We ran PBEsol+D3(BJ) on In substituting for Ge (6-fold site) in CaGe2O5 in Pbam (1 in 8) and found that its calculated largest gap near E_F is 2.543 eV and its calculated ε(lowest unoccupied) − ε(highest occupied) is 0.000 eV.
When a (010) slab of Mn2TiS4 in C2/m (t_film = 8.2 Å) is calculated with HSE03, the near-Fermi-level density of states (DOS, window half-width ≈ 0.2 eV) is 0.177 states/eV per atom, the spin polarisation in the vicinity of the Fermi level is 91.77 % and the largest single-site spin moment (m_max) is 4.108 Bohr magnetons.
We ran MACE-MPA-0 (machine-learned potential) on Te substituting for Si in chalcopyrite MgSiAs2 in I-42d (1 in 8) and found that its ΔE_sub is 1.74 eV.
When CaLa2RhS5O in P1 is calculated with r2SCAN meta-GGA, the formation enthalpy is -1.96 eV/atom.
When W4Mn3Cr5Ge2Si2 in Fmm2 is calculated with DFT-LDA, the near-Fermi-level density of states (DOS, window half-width ≈ 0.4 eV) is 1.039 states/eV per atom, the spin polarisation in the vicinity of the Fermi level is -10.33 % and the largest single-site spin moment (m_max) is 0.905 Bohr magnetons.
When a (10-10) slab of Rb2LiRhBr6 in P-3m1 (t_film = 12.6 Å) is calculated with HSE12s+SOC, the calculated band gap is 3.29 eV.
We ran r²SCAN-L on Bi_{Cd} (4-fold site) in NaCd4As3 in R-3m (1 of 16 replaced) and found that its near-Fermi-level density of states (DOS, window half-width ≈ 0.4 eV) is 0.150 states/eV per atom.
We ran HSE06 hybrid DFT on v_{In}^{×} (site 1 of 3) in In5Al2Sb7 in P1 (28-site supercell) and found that its calculated largest gap near E_F is 0.602 eV and its calculated ε(lowest unoccupied) − ε(highest occupied) is 0.000 eV.
When a (010) slab of Pt3Ni2Al in Cmmm (t_film = 11.6 Å) is calculated with PBEsol+DMFT, the calculated band gap is 0.00 eV.
We ran r²SCAN+rVV10 on As substituting for Te (next to 3 Sc) in Sc2GeSb2Te7 in P-3m1 (1 in 21) (remark: doubtful) and found that its ΔE_sub is 1.30 eV.
We ran HSE06 hybrid DFT on a (100) slab of Ag2TeI4 in I4/m (t_film = 8.0 Å) and found that its calculated smallest valence-to-conduction band gap at the same k-point is 2.226 eV.
We ran DFT (PBEsol) on a slab model of the (001) surface of Zr2C (roughly 9 Å in thickness, outermost Zr sites occupied by Hf) and found that its calculated band gap is 0.00 eV.